crystal	case	method	remark	result
H/TaSi<sub>2</sub>(10-12) (adatom, Si-terminated surface, preadsorbed CH<sub>3</sub> at 7.9 nm⁻²)	supercell area of 1.53 nm²	rev-vdW-DF2	the surface itself rearranges; the layer has a lower arrangement that the search missed	d(H_ads–Si_surf), shortest 1.69 Å; d(H_ads–Ta_surf), shortest 1.92 Å
adsorbed atomic H on Si-terminated, (112)-oriented tetragonal MoSi<sub>2</sub> predosed with I to a coverage of 6.5 × 10¹⁴ atoms/cm²	supercell area of 1.24 nm²	rev-vdW-DF2	the surface itself rearranges; the layer rearranges into a lower form than its reference	d(H_ads–Si_surf), shortest 1.60 Å